Computed values

Crystal; Space group; Method; net magnetization [μB/atom]
CaMg₂AsP; Pnma, no. 62; r2SCAN; 0.00